Calculated properties

An O atom (bonded to 3 Al at 1.80 to 1.88 Å; 2.5 Å from the defect's centre; 1.9 Å into the amorphous Al2O3 from the interface) at an O vacancy (charge 0; 1.0 Å into the amorphous Al2O3 from the interface) in a stack of β-phase Ga<sub>2</sub>O<sub>3</sub>(-201) with an amorphous Al<sub>2</sub>O<sub>3</sub> overlayer was studied in r²SCAN ΔSCF on HSE06 geometries (remark: atoms' shifts narrowly missed their lab check; one small model of the interface; the glass has partly ordered), where its O 1s core-level shift (CLS) referenced to the same atom in the defect-free cell equals 0.06 eV. An O atom (bonded to 3 Al at 1.73 to 1.90 Å; 2.2 Å from the defect's centre; 2.4 Å into the amorphous Al2O3 from the interface) at an O vacancy (charge 0; 1.9 Å into the amorphous Al2O3 from the interface) in a stack of non-crystalline Al<sub>2</sub>O<sub>3</sub> on (001)-oriented In<sub>2</sub>O<sub>3</sub> in the bixbyite structure was studied in r²SCAN ΔSCF on HSE06 geometries (remark: atoms' shifts narrowly missed their lab check; one small model of the interface; includes this model's interface dipole), where its core-level O 1s binding-energy shift (relative to the mean line inside the bixbyite In2O3 without the defect) equals 0.83 eV.